compound  system  method  Y–C separation for the bond that undergoes scission in the reaction [Å]  Mayer bond index of the Y-C bond that the reaction cleaves  Al–Cl separation for the bond that undergoes scission in the reaction [Å]  Mayer bond index of the Al-Cl bond that the reaction cleaves  Y–Cl distance (bond formed in the reaction) [Å]  Y–Cl Mayer BO (bond made in the reaction)
reactant complex of the gas-phase ligand exchange YCp3 + AlCl3 → YCp2Cl + AlCpCl2  multiplicity = 1  ωB97X-D3(BJ)  2.70  1.14  2.11  1.15  5.71  0.00